Task: estimate the DFT-LDA result for LaHBrI (space group P-3m1).
Answer: formation energy -1.8 eV/atom

Task: estimate the r²SCAN+rVV10 result for Li4BaP2 (space group R-3m, No. 166).
Answer: formation energy -0.9 eV/atom